Computed values

| Compound | Symmetry | System | Method | Remark | Result |
|---|---|---|---|---|---|
| ordered Si0.75Ge0.25S2 | I-42m, No. 121 | - | HSE06+D3(BJ) | - | conduction-band effective mass 0.41 mₑ |
| CaPtGe | P63/mmc, No. 194 | - | r2SCAN | - | E_form -0.93 eV/atom |
| CrNi5 | Cmmm, No. 65 | - | r²SCAN+rVV10 | - | E_form 0.03 eV/atom |
| YAlN2 | P3m1 | -1% biaxial strain in the (10-10) plane | r2SCAN | without LO-TO splitting | highest phonon wavenumber at q = 0 (without LO–TO splitting) 736 1/cm |